First-principles data

crystal  functional  distance to the nearest Ga atom (at the easiest hop's saddle) [Å]  height above the clean surface's outermost atom (at the easiest hop's saddle) [Å]  Bader charge (at the easiest hop's saddle) [e]  magnitude of its Hirshfeld spin moment (at the easiest hop's saddle) [μB]
a single Sb adatom on bare GaAs(110)  r²SCAN+rVV10  2.74  1.29  0.14  0.41